Simulation summary

| Compound | Symmetry | Functional | Shear modulus [GPa] | Young's modulus [GPa] |
|---|---|---|---|---|
| orthorhombic BaLa2SnTe2 | Pmmn | DFT-r2SCAN | 25 | 62 |
| rhombohedral ZrW2B6 | R-3m | DFT-r2SCAN | 233 | 555 |